First-principles data

PBE gives intermetallic NiAl$_2$In (space group #10) a N(E) within ~0.4 eV of E$_F$ of 0.358 states/eV per atom and a mixing energy relative to NiAl$_3$ and NiIn$_3$ in the R$\bar{3}$m structure of 141.6 meV atom⁻¹.
PBEsol predicts that indium aluminum nitride (InAl$_5$N$_6$) (space group #8) has a bulk modulus K of 188 GPa.